Simulation summary

TlHgF$_{3}$ [Pnma, #62] by HSE => theoretical E$_{gap}$ 2.6 eV
BaHg$_{2}$Sn$_{2}$ [P4$_{2}$/mnm, #136] by r²SCAN => theoretical E$_{gap}$ 0.0 eV